methylated a-SiO2 (SiOCH model) with 2.8 Si-CH3 and 1.4 OH per nm², reaction O-H* + SiH2(NEt2)2 → O-SiH(NEt2)2* + H2 (SiH2(NEt2)2 = bis(diethylamino)silane), 1.45 nm² supercell, gas pressure 10 Pa by transition-state theory on r²SCAN+rVV10 (remark: this method missed its lab check on sticking probabilities; one patch of a glass that a learned potential made; the slab may have a lower form; with estimated vibrations) => log10 of the net rate per site in s⁻¹, ignoring competing reactions (150 °C) -9.8, log10 of the net rate per site in s⁻¹, ignoring competing reactions (250 °C) -8.6, log10 of the net rate per site in s⁻¹, ignoring competing reactions (350 °C) -7.8, log10 of the net rate per site in s⁻¹, ignoring competing reactions (450 °C) -7.2